DFT results

crystal; space group; theory; result
MgMn₂Au₄Al; P4/mmm; DFT-r2SCAN; sizes of spin moments (with spin-orbit coupling, Mn) 4.17 μB
Tl₄WF₆; P4/mnc; r2SCAN+U; "sizes of spin moments (with spin-orbit coupling, W) 1.47 μB; net spin moment (with spin-orbit coupling) 3.07 μB per formula unit"
Cu3ZnW4O16; P1; DFT-r2SCAN; sizes of spin moments (with spin-orbit coupling, Cu) 0.68 μB
Ac₅Ta₂O₁₂; C2/m; DFT-r2SCAN; sizes of spin moments (with spin-orbit coupling, Ta) 0.17 μB
Ga₃Am(BO₃)₄; C2; DFT-r2SCAN; "sizes of spin moments (with spin-orbit coupling, Am) 5.28 μB; net spin moment (with spin-orbit coupling) 5.83 μB per formula unit"
Cs₂TcICl₅; I4mm; r2SCAN+rVV10; sizes of spin moments (with spin-orbit coupling, Tc) 2.07 μB
Ti3V3Sb2; R32; DFT-r2SCAN; sizes of spin moments (with spin-orbit coupling, V) 1.10 μB
ScUTe3; Cmcm; r2SCAN+rVV10; "sizes of spin moments (with spin-orbit coupling, U) 2.60 μB; net spin moment (with spin-orbit coupling) 2.85 μB per formula unit"
MoMnPt14; P4/mmm; DFT-r2SCAN; sizes of spin moments (with spin-orbit coupling, Mn) 4.07 μB
Mn₃InSb₅; P6/mmm; DFT-r2SCAN; sizes of spin moments (with spin-orbit coupling, Mn) 3.27 μB
AgTeO₄; P1̄; DFT-r2SCAN; sizes of spin moments (with spin-orbit coupling, Ag) 0.26 μB
Bi2CuMnO6; C2/m; r2SCAN+U; "sizes of spin moments (with spin-orbit coupling, Cu) 0.65 μB; sizes of spin moments (with spin-orbit coupling, Mn) 2.60 μB"